Simulation summary

Crystal & Space group & Method & Remark & Result \\
\hline
tetragonal YAgS$_2$ & I4$_1$md, #109 & r2SCAN shifted to the HSE06 gap & - & refractive index at 589 nm (across c) 2.76; refractive index at 589 nm (along c) 2.64 \\
hexagonal BaMo$_3$Se$_3$ & P6$_3$/m, #176 & DFT-r2SCAN & - & elastic constant (C11) 77.7 GPa; elastic constant (C12) 40.9 GPa; elastic constant (C13) 31.1 GPa; elastic constant (C33) 221 GPa; elastic constant (C44) 38.4 GPa \\
tetragonal La$_2$MgGe$_2$ & P4/mbm, #127 & DFT-r2SCAN & - & electrons per atom (filled shells, Ge 4p) 3.1; band centre from the Fermi level (filled shells, Ge 4p) -2.09 eV \\
Pd2PtZn2 & Cmmm & DFT-r2SCAN & - & mean Bader basin volume (Pd) 17.4 Å³; mean Bader basin volume (Pt) 18.1 Å³; mean Bader basin volume (Zn) 10.2 Å³ \\
tetragonal CaZn$_4$ & I4/mmm, #139 & DFT-r2SCAN & - & states at the Fermi level per eV per atom of its element (Ca 3d) 0.69; states at the Fermi level per eV per atom of its element (Zn 3d) 0.007 \\
hexagonal LaGa$_2$ & P6/mmm, #191 & DFT-r2SCAN & - & mean Bader basin volume (La) 24.3 Å³; mean Bader basin volume (Ga) 23.7 Å³ \\
monoclinic Y$_2$InSn & P2$_1$/m, #11 & DFT-r2SCAN & - & states at the Fermi level 0.68 per eV per atom \\
tetragonal ZrGa$_2$ & I4$_1$/amd, #141 & DFT-r2SCAN & - & interband ε2 (0.5 eV) 55; interband ε2 (0.75 eV) 44; interband ε2 (1 eV) 33; interband ε2 (1.25 eV) 30; interband ε2 (1.5 eV) 26; interband ε2 (2 eV) 23 \\
TlPHSe3 & C2/m & r2SCAN+rVV10 & - & mean Bader charge (Tl) 0.63 e; mean Bader charge (P) 0.45 e; mean Bader charge (H) 0.14 e; mean Bader charge (Se) -0.40 e \\
Ti2NiGa & P4/mmm & DFT-r2SCAN & - & colour CIELAB (L*) 77; colour CIELAB (a*) -1; colour CIELAB (b*) -1; colour CIELAB (C*) 1 \\
ZnIn2SeS3 & P1 & r2SCAN+rVV10 & - & elastic constant (C45) -0.5 GPa; elastic constant (C46) 0.4 GPa; elastic constant (C56) 0.4 GPa \\
Rb2KTlCl6 & P21/c & r2SCAN+rVV10 shifted to the HSE06 gap & - & refractive index at long wavelengths 1.70; electronic permittivity 2.89; refractive index at 589 nm 1.74; birefringence at long wavelengths 0.003; birefringence at 589 nm 0.003; Abbe number 25 \\
orthorhombic SrIrIn$_6$ & Pmma, #51 & DFT-r2SCAN & metallic, and in good metals electrons carry most of the heat & bulk over shear modulus 2.08; longitudinal sound speed 3.53 km/s; transverse sound speed 1.91 km/s; mean sound speed 2.13 km/s; Debye temperature 218 K; minimum lattice thermal conductivity 0.48 W/(m K) \\
cubic YScIr$_4$ & F$\bar{4}$3m, #216 & DFT-r2SCAN & - & bulk modulus 224 GPa \\
triclinic CsPH$_2$Cl$_8$ & P$\bar{1}$, #2 & r2SCAN + SOC & - & valence spin splitting 0.00 meV; valence spin splitting coefficient α 0.00 eV Å; conduction spin splitting 0.00 meV; conduction spin splitting coefficient α 0.00 eV Å \\
MnCu4Zn & P4/mmm & DFT-r2SCAN & - & nearest neighbours (Cu–Cu) 2.50 Å; nearest neighbours (Cu–Zn) 2.53 Å; nearest neighbours (Mn–Cu) 2.56 Å \\
tetragonal LiAcCl$_4$ & I4$_1$/a, #88 & r2SCAN+rVV10 & - & electron density of states mass 18 m_e; effective density of conduction states at 300 K 1.9e+21 per cm³; distance to the next conduction band 0.00 eV; hole mass 6.3 m_e; hole density of states mass 12 m_e; effective density of valence states at 300 K 9.9e+20 per cm³ \\
hexagonal Ca$_6$GaSb$_2$ & P$\bar{6}$2m, #189 & r2SCAN+rVV10 & - & mean Bader charge (Ca) 1.28 e; mean Bader charge (Ga) -3.05 e; mean Bader charge (Sb) -2.31 e \\
orthorhombic Zr$_3$SnC & Cmcm, #63 & DFT-r2SCAN & - & bulk modulus 133 GPa \\
tetragonal YZnGa$_2$Al & I$\bar{4}$m2, #119 & DFT-r2SCAN & - & shear modulus 38.8 GPa; Young's modulus 101 GPa; Poisson ratio 0.30; density 5.80 g/cm³; hydrostatic bulk modulus 85.6 GPa; universal anisotropy index 0.23 \\
tetragonal BaNiRhP$_2$ & I$\bar{4}$m2, #119 & DFT-r2SCAN & - & mean Bader basin volume (Ba) 25.6 Å³; mean Bader basin volume (Ni) 12.4 Å³; mean Bader basin volume (Rh) 17.3 Å³; mean Bader basin volume (P) 20.6 Å³ \\
Zr2TiIr3 & Immm & DFT-r2SCAN & - & quadrupole coupling size (Ti) 11.7 MHz; highest NQR line (Ti) 2.29 MHz \\
orthorhombic CuTcO$_4$ & Cmcm, #63 & r2SCAN shifted to the HSE06 gap & - & refractive index at 589 nm (along a) 4.02; refractive index at 589 nm (along b) 4.34; refractive index at 589 nm (along c) 1.92 \\
trigonal Ba$_6$CuAu & P$\bar{3}$1c, #163 & DFT-r2SCAN & - & shear modulus 7.6 GPa; Young's modulus 19.0 GPa; Poisson ratio 0.24; density 4.23 g/cm³; hydrostatic bulk modulus 12.4 GPa; universal anisotropy index 0.02 \\